PBEsol predicts that an AsTi(001) slab (P2_13, cubic) (12.5 Å thick film) has a work function of 4.24 eV.
MACE-MPA-0 (machine-learned potential) predicts that HfSi2Ta2 (P4/mbm, tetragonal) has a volume of 16.2 Å³/atom.
HSE06 predicts that Cd2HgTe3 (Pmn21) has a volume of 35.3 Å³/atom.
PBEsol predicts that a neutral Sb vacancy (site 6 of 7) in GaAl6Sb7 (R3m) (42-atom cell) (remark: doubtful) has a net spin moment of the cell of 0.308 μB and a largest spin moment on one atom of 0.038 μB.
TM predicts that the (010) surface of Pt2Cu (Cmcm) (11.5 Å film) has a work function of 5.39 eV.
r2SCAN+D4 predicts that the (001) surface of GaAlP2 (P21/m) (12.9 Å film) has an ionization energy of 5.21 eV.
PBEsol gives AlGa3Se3S2 (Cm) a volume of 19.8 Å³/atom.
PBEsol predicts that As substituting for O (next to 1 Cu) in a sheet of Sn3CuO4 (12.5% As) has a density of states within about 0.4 eV of the Fermi level of 0.390 states/eV per atom.
LDA predicts that an InRhY(10-10) slab (P-62m, hexagonal) (19.2 Å thick film) has a density of states within about 0.2 eV of the Fermi level of 0.636 states/eV per atom.
PET-OMat-S (machine-learned potential) gives NaCuAgPS4 (I-4) a volume of 20.8 Å³/atom.
HSE06+D3(BJ) predicts that S3Sb2 (P2_1/m, monoclinic) (remark: doubtful) has a mean electron effective mass of 0.31 m_e.
WC gives the (100) surface of CaRuCoSi2 (I-4m2) (12.0 Å film) (remark: doubtful: it includes the strain energy of another functional's geometry) a surface energy of 2.15 J/m2.
MACE-MPA-0 (machine-learned potential) gives Pd incorporated on the Ir sublattice in B2Ir3Pu (P6/mmm, hexagonal) (1/18 substitution) a substitution energy of 0.62 eV.
PBEsol gives TaVMn2Co4 (P4/mmm) a net magnetic moment of 1.43 μB/atom.
r²SCAN gives a neutral O vacancy (next to 2 Zr) in Ba3Zr2TaO9 (P-3m1) (30-atom cell, from the pure elements) a formation energy of 7.04 eV.
PBEsol predicts that a CdPb2SSe2(100) slab (Imm2, orthorhombic) (10.3 Å thick film) has a work function of 4.41 eV.
HSE06 predicts that Al4CoNiPt4Ti2 (Cm, monoclinic) (remark: doubtful: the average over energy may be far from the value at the Fermi level itself, and can even change the other way) has a density of states within about 0.4 eV of the Fermi level of 0.506 states/eV per atom.
optPBE-vdW gives a Ni2RhTe6(11-20) slab (P-31m, trigonal) (13.4 Å thick film) a calculated band gap of 0.00 eV.
HSE06 predicts that the (100) surface of ThRuSi3 (I4mm) (8.4 Å film) has a calculated band gap of 0.00 eV.
PBEsol gives Pd incorporated on the Bi sublattice in Bi2O2Te (I4/mmm, tetragonal) (1/10 substitution) a lattice constant a of 3.927 Å, a lattice constant c of 13.50 Å, a mean distance from the doped site to its 4 nearest neighbours of 2.666 Å and a change in volume per atom of 4.759 %.
PBEsol gives Ru incorporated on the Si sublattice in thortveitite-type O7Sc2Si2 (1/8 substitution) (remark: doubtful) a calculated widest gap near the Fermi level of 1.995 eV.
HSE06 gives the (110) surface of rock-salt GaTe (Fm-3m) (8.2 Å film) (remark: doubtful: it includes the strain energy of another functional's geometry) a surface energy of 0.27 J/m2.
rev-vdW-DF2 predicts that neutral antisite Al on the Nb sublattice in Al3Cu3NbTa (P4mm, tetragonal) (cell size N_atoms = 32) has a density of states within about 0.4 eV of the Fermi level of 0.480 states/eV per atom.
PET-OMat-S+D3(BJ) (machine-learned potential) predicts that Bi2Sb2Te3 (R-3m, rhombohedral) has a volume of 32.3 Å³/atom.